First-principles data

Calculations on Br₂Cl₄CsIrRb (space group I-4m2, no. 119) (biaxially strained by +3.6% in the (001) plane) with DFT (PBEsol) yield a magnetic moment per atom of 0.11 μ_B/atom.
With hybrid DFT (HSE06), we obtain for As₃Be₂GePSn (space group P1, no. 1) (at 1 GPa) an average volume per atom of 20.0 Å³/atom.